First-principles data

## alpha-cristobalite SiO2 (101) surface carrying 4.9 × 10¹⁴ single silanols/cm², band of the torsion of OH bonded to Si (one mode per cell) at the reacting site after the step O-H* + HfI4 → O-HfI3* + HI, computational cell 1.6 nm² in area
HSE06-D3(BJ) results
remark: not checked against measurements; the product may have lower forms
IR intensity per cell with the field normal to the surface: 0.2 km/mol

## hydroxylated h-La2O3(0001) slab carrying 10.0 OH groups per nm², band of the bend of OH bonded to three La (mixed with the bend of OH bonded to two La; the 2nd highest in wavenumber of 3 such; 2 modes per cell) at the reacting site before the step O-H* + MoO2Cl2 → O-MoO2Cl* + HCl, computational cell 1.2 nm² in area
rev-vdW-DF2 results
remark: such values missed their lab check in r2SCAN+rVV10; one of several forms of this termination
harmonic freq. (intensity-weighted avg.): 643 cm^-1

## a-Ga-Zn-O (cation ratio Ga:Zn = 1:1), Ga atom (bonded to 4 O; 3.20 Å from the defect) at interstitial H (charge -1; as H on metal; nearest metals Zn at 1.7 Å, Zn at 1.7 Å, Ga at 3.1 Å, Ga at 3.2 Å and Ga at 3.4 Å)
r2SCAN meta-GGA results
remark: not checked against measurements; a learned potential made the glass; usually not the lowest form at this charge; without the cell's charged background, about 0.2 eV higher per unit of positive charge; with the core hole its sign may differ
initial-state ΔBE(Ga 1s) vs. the Ga mean in the defect-free film: -0.14 eV
Ga 1s binding energy shift without final-state effects, relative to the same atom in the absence of the defect: -0.10 eV

## boron nitride, B recoil, hexagonal BN structure, bonded to 3 N, 192-atom cell at 0 K, at r2SCAN+rVV10's lattice, kicked about 3° off [0001], 88° from pointing at a bonded neighbour, on a line that passes 0.2 Å from the N atom 3.2 Å ahead, one trajectory after a recoil of 39.1 eV
r2SCAN molecular dynamics results
recoil atom displacement after 256.57 fs: 0.47 Å
recoil atom displacement after 385.86 fs: 0.18 Å